Simulation summary

formula & symmetry & observed & method & formation enthalpy [eV/atom] \\
\hline
TlInAsCl & Fmmm & - & PET-OMat-S (machine-learned potential) & -0.5 \\
sodium sulfide (Na$_{2}$S) & P6$_{3}$/mmc, #194 & Na2S (Fm-3m): formation enthalpy -364.8 kJ/mol (298 K) & DFT (r2SCAN) & -1.2 \\